Simulation summary

compound & space group & theory & result \\
\hline
Hf3InB & Pm-3m & GGA-PBEsol & electronic DOS in a window of about ±0.2 eV centered on the Fermi energy 0.492 states/eV per atom; polycrystalline shear modulus in the Voigt-Reuss-Hill approximation 92.12 GPa; VRH-averaged elastic modulus E 224.5 GPa; C$_{11}$ 298.1 GPa; C$_{12}$ 50.44 GPa; C$_{44}$ 75.45 GPa \\
W$_{4}$AlC$_{2}$As & P$\bar{6}$m2 & GGA-PBEsol & electronic DOS in a window of about ±0.2 eV centered on the Fermi energy 0.596 states/eV per atom \\